We ran HSE06-D3(BJ)//r2SCAN+rVV10 on the etch step *TiF + *O + HF(g) + H2O(g) → *TiF-F + *O-H + H2O(g) (HF splitting its H-F bond over TiF and O, with H2O as the proton's relay) on surface-fluorinated rutile TiO2(110) with F coverages of 5.2 nm⁻² (terminal) and 5.2 nm⁻² (bridging) (cell area 1.15 nm²) (remark: not checked against measurements; a higher saddle may lie on the way; sensitive to the slab's thickness; the saddle covers only a later part of the step; the surface is metastable, as it has a lower form) and found that its E_a from the adsorbed state is 1.10 eV and its TS energy relative to separated reactants is 0.33 eV. We ran r2SCAN on an O atom (bonded to 4 Zn; 4.00 Å from the defect) at interstitial H (charge +1; as a hydroxyl; nearest metals Zn at 2.4 Å, Zn at 2.6 Å, Zn at 3.1 Å, Ga at 3.1 Å and Zn at 3.1 Å) in amorphous Ga-Zn-O with Ga:Zn = 1:5 (remark: such values missed their lab check; a learned potential made the glass) and found that its ¹⁷O quadrupole coupling C_Q (eQV_zz/h) is 2.02 MHz and its EFG asymmetry parameter η is 0.69. We ran ωB97M-V/SMD//B3LYP-D4 on water-induced Si–O bond scission in aqueous SiF3-OSi(OH)3 (a molecular model of SiO2) (2 additional explicit water molecules, pure water, associative mechanism) (remark: this method missed its lab check; the change with temperature is unreliable) and found that its Gibbs free energy of activation ΔG‡ at 80 °C for the greatest climb from the reactants or any previously reached minimum is 44.9 kJ/mol, its log10 of the Eyring rate constant per bond (s⁻¹) in pure water at 80 °C is 6.2, its Gibbs free energy of activation ΔG‡ at 160 °C for the greatest climb from the reactants or any previously reached minimum is 60.3 kJ/mol and its log10 of the Eyring rate constant per bond (s⁻¹) in pure water at 160 °C is 5.7. When the substitutionally S-doped Σ5 (210)[001] symmetric tilt GB in fcc Cu (1 S atom per 0.14 nm² of GB, loaded normal to the GB at 0 K, lateral dimensions fixed, 30-site bicrystal, minimum width 3.6 Å, GB spacing 12 Å, strain relative to the clean bicrystal length, tension positive) is calculated with RPBE, the σ_nn(ε = 15%) is 5.2 GPa, the σ_nn(ε = 18%) is 7.7 GPa, the σ_nn(ε = 21%) is 9.6 GPa and the σ_nn(ε = 21.75%) is 9.9 GPa. When Ar migration by the interstitial mechanism in TaN (P-62m) (on the way Ar takes a site of N and pushes that atom out, at the highest saddle for diffusion in three dimensions, Ar next to 4 Ta and 6 N, host N displaced off the lattice sites) is calculated with r2SCAN, the Bader charge on Ar is -0.18 e and the Ar Bader volume is 11.2 Å³. We ran optB88-vdW//rev-vdW-DF2 on the reaction Mo(CH3C(CH2)(CH3)N)((CH3)3CN)* → Mo((CH3)3CN)* + CH3C(CH2)(CH3)N* on Si-terminated Mo5Si3(110) (remark: this method puts whole depositions too far uphill) and found that its reaction energy with each species adsorbed separately is 0.46 eV. We ran r2SCAN+rVV10//rev-vdW-DF2 on the reaction AlCpCl* → Al(Cp)* + Cl* on Al-terminated NiAl(100) (remark: the same calculation in rev-vdW-DF2 missed its lab check; an adsorbate's ring lies on the surface, and has nearly left its metal) and found that its forward barrier E_a,fwd, referenced to the adsorbed reactant is 0.42 eV. When Mn on the Al site at the coincidence interface between RuAl(110) and O-terminated α-quartz SiO2(0001) (substitutional on Al (0.7 Å from the interface plane, one solute per 1.26 nm²), 10:6 commensurate cells, misorientation 0°, SiO2 strains 1.1% and -1%) is calculated with r2SCAN (remark: not checked against measurements; an idealized interface, with no sites tried inside the SiO2; the partner has distorted; the host has moments that may be an artifact; the interface was relaxed in a higher electronic state), the solute binding energy relative to a substitutional site in bulk RuAl, negative if bound is 0.04 eV. When the reaction CO* → C* + O* on Al/Cu-terminated θ-CuAl2(101) is calculated with optB88-vdW//rev-vdW-DF2 (remark: the same calculation in rev-vdW-DF2 missed its lab check), the forward barrier E_a,fwd, referenced to the adsorbed reactant is 0.45 eV and the E_a,app (from the gas-phase reactant) is -0.22 eV. When the point defect Ta_{i} in zinc-blende gallium arsenide (charge +1, spin 1, about C3v symmetry, nucleus: As with 4 Ga at 2.38 to 2.46 Å, 5.08 Å from the atom with the most spin, mean of 3 alike) is calculated with HSE06, the quadrupole coupling constant e²qQ/h of ⁷⁵As is 42.7 MHz, the EFG asymmetry parameter η is 0.10, the Voronoi atomic spin population ρ is 0.007 electrons, the s contribution to the site's PAW-sphere spin magnetisation is 0.002 electrons and the p-orbital spin population in the atom's PAW sphere is 0.003 electrons. We ran transition-state theory on rev-vdW-DF2//r2SCAN+rVV10 on the etch step F2(g) → F (on a further Si and a further Ge) + F (on the site's own Ge), with the surface's Si-Ge parted (the first reaction of F2 near the Ge-Ge back bond of (*Ge)GeF3; once the site has reacted with 2 F2) on Si0.5Ge0.5(100)-(2×1) surface, each dimer atom capped by one F (cell area 1.22 nm²) (remark: r2SCAN+rVV10 missed its lab check on barriers; a lower path may exist; another bond may react more easily; one random arrangement of the alloy; the saddle may be that of another motion) and found that its log10(rate/s⁻¹) per free site, from the gas at 1 Torr and 25 °C is 3.6, its log10(rate/s⁻¹) per free site, from the gas at 1 Torr and 250 °C is 3.5 and its log10(rate/s⁻¹) per free site, from the gas at 1 Torr and 600 °C is 3.6. We ran LAK on r2SCAN geometries on an O atom (bonded to 2 In and 2 Zn; 3.78 Å from the defect) at interstitial H (charge +1; as a hydroxyl; nearest metals Zn at 2.5 Å, Zn at 2.5 Å, In at 2.6 Å, In at 2.7 Å and In at 2.8 Å) in a-InGaZnO (In:Ga:Zn = 1:3:2) (remark: such values missed their lab check; a learned potential made the glass) and found that its ¹⁷O quadrupole coupling C_Q (eQV_zz/h) is 3.33 MHz. When TaIr (Pmma) ((011) top surface, current in that plane and perpendicular to [01-1], single crystal with fully diffuse surfaces) is calculated with PBEsol + a Boltzmann size-effect model (remark: not checked against measurements; its bulk resistivity comes from a calculation that missed its lab check; the lattice has imaginary phonons at 295 K in one or more functionals), the electrical resistivity as a 5 nm thin film at 295 K is 55.3 μΩ-cm, the electrical resistivity as a 10 nm thin film at 295 K is 50.0 μΩ-cm and the electrical resistivity as a 20 nm thin film at 295 K is 47.4 μΩ-cm. We ran HISS on an O vacancy near the interface of SiO2 on the polar faces of Al0.25Ga0.75N (3.0 Å into the amorphous SiO2 from interface 1, the metal face, (0001), of Al0.25Ga0.75N against SiO2, total charge 0, reaction: Si-Si + H2O → Si-OH + H-Si) (remark: one path at one site in one model; may include a change elsewhere in the stack; more than one step, with one saddle converged; not checked against measurements) and found that its transition-state energy relative to the isolated neutral site and gas-phase H2O is 2.29 eV. When an ordered monolayer of the alkyne C20H38 (R-C≡CH → RCC* + ½ H2, R = octadecyl) on clean aluminum (111) surface (4.15 molecules/nm², 2 per cell) is calculated with BEEF-vdW on rev-vdW-DF2 geometries (remark: not checked against measurements), the work function of the bare surface is 4.27 eV. When an O atom (bonded to 2 Ga and 1 Zn; 3.64 Å from the defect) at an O vacancy holding one H (charge +1; as H on metal; the missing O was bonded to 2 Ga and 1 Zn; nearest metals Ga at 1.8 Å, Zn at 2.1 Å, Ga at 2.7 Å, Ga at 3.6 Å and Ga at 3.6 Å) in amorphous Ga-Zn-O with Ga:Zn = 2:1 is calculated with HSE06 on r2SCAN geometries (remark: such values missed their lab check; a learned potential made the glass), the ¹⁷O quadrupole coupling C_Q (eQV_zz/h) is 6.28 MHz. When the reaction SiBrI2* → SiI2* + Br* on Mo/Si-terminated tetragonal MoSi2(110) is calculated with r2SCAN+rVV10//rev-vdW-DF2 (remark: not checked against measurements), the reaction energy with each species adsorbed separately is -0.03 eV. When one He atom in amorphous Si44O66 cell representing SiOₓ at x = 1.5 (at one cell's bottleneck, in a ring of 8 Si and 7 O atoms, centred 1.93 Å from the nearest atom of the undisturbed glass, closest contact He to O 2.25 Å) is calculated with r2SCAN on r2SCAN+rVV10 geometries (remark: not checked against measurements; the glass is a bond-switching model), the gas permeation barrier, taken as the maximum insertion energy along the easiest path through the glass with respect to the free gas is 0.53 eV and the diffusion energy barrier ΔE_diff (top of the easiest pathway through the glass, with the lowest-energy site as zero) is 0.53 eV. When one CO2 molecule in borosilicate glass with four B to 15 Si (modelled as Si30B8O72) (at one cell's lowest site, centred 2.85 Å from the nearest atom of the undisturbed glass, closest contact C to O 2.86 Å) is calculated with r2SCAN on r2SCAN+rVV10 geometries (remark: not checked against measurements; the glass is a bond-switching model), the ΔE_sol (free gas → dissolved state, negative if exothermic) is -0.19 eV. We ran PBEsol ΔSCF on r2SCAN+rVV10 geometries on a C atom (in C9H24N3Zr; bonded to 3 H and C; one of 3 alike) of the adsorbed product of the step O-H* + Zr(NEtMe)4 → O-Zr(NEtMe)3* + HNEtMe on non-crystalline Ta2O5 carrying 4.7 OH per nm² of surface (θ = 0.79 nm⁻²) (remark: not checked against measurements; one small patch, and a learned potential made the glass; the surface is metastable, as it has a lower form; the product may have lower forms) and found that its ΔBE(C 1s) relative to the C bonded to 3 H and C in gaseous tetrakis(ethylmethylamino)zirconium is -0.73 eV. We ran r2SCAN on Li on Ga's site next to interstitial Li in beta-Ga2O3 (C2/m) (charge -1, on the Ga site with 6 O at 1.94 to 2.08 Å, atom: Li with 4 O at 1.80 to 1.99 Å, 1 Li at 2.16 Å and 1 Ga at 2.33 Å, part of the defect) and found that its net Bader charge on Li in the ground state is 0.82 e. We ran r2SCAN on an O atom (bonded to 3 Ga; 2.06 Å from the defect) at an O vacancy (charge +2; the missing O was bonded to 3 Ga; nearest metals Ga at 1.8 Å, Ga at 1.9 Å, Ga at 2.6 Å, Ga at 3.2 Å and Ga at 3.3 Å) in amorphous Ga-Zn oxide (Ga:Zn = 5:1) (remark: such values missed their lab check; a learned potential made the glass; includes a lasting rearrangement of the glass) and found that its ¹⁷O quadrupole coupling C_Q (eQV_zz/h) is 6.00 MHz and its EFG asymmetry parameter η is 0.40. When gaseous Y(iPr)Cl2 (name: dichloro(isopropyl)yttrium) is calculated with B2GP-PLYP-D3(BJ)//ωB97X-D3(BJ) (remark: not checked against measurements), the IE_v is 8.42 eV, the IE_ad is 7.58 eV, the electron affinity at the fixed neutral geometry is 0.84 eV, the adiabatic EA is 1.05 eV and the negative-ion vertical detachment energy is 1.18 eV. We ran r2SCAN+rVV10//rev-vdW-DF2 on the reaction CH3CH2I* → CH3CHI* + H* on Ru(0001) precovered with 4.9 C2H5 per nm² (1.02 nm² cell) (remark: the same calculation in rev-vdW-DF2 missed its lab check on clean surfaces' barriers; the layer has a lower arrangement that the search missed; the barrier may be too high, as the path starts above the reactants' lowest state; the layer rearranges into a higher form than its reference, and a lower one may exist; the search may have missed a lower arrangement of the layer; a reactant or product has no intact minimum; the clean surface's value is doubtful) and found that its ΔE_TS relative to the clean surface (gas-phase reference for both) is 1.97 eV.